Computed values

ScAl7N8 in Cm, interstitial Mo, an ordered alloy | HSE (remark: a lower state may be missing; less sure for a partly filled d or f shell; the host's gap may be too narrow; this method missed its lab check) | (2+/3+) charge transition level above the VBM 1.92 eV | (2+/3+) charge transition level below the CBM 3.45 eV | (1+/2+) charge transition level above the VBM 2.74 eV | (1+/2+) charge transition level below the CBM 2.64 eV | (0/1+) charge transition level above the VBM 3.99 eV | (0/1+) charge transition level below the CBM 1.38 eV
bcc molybdenum, W_Mo center | GGA-PBEsol (remark: this method missed its lab check) | isotropic elastic dipole (positive for lattice expansion) 0.7 eV